With RPBE, we obtain for an isolated Mn adatom at the B-type step (triangular microfacet) on Au(111) (remark: the same calculation in r2SCAN+rVV10 missed its lab check on metal adatoms; the adatom is metastable, as it's lower once it enters or rearranges the surface) an adsorption energy at the step foot, relative to the free atom (negative = bound) of -2.872 eV.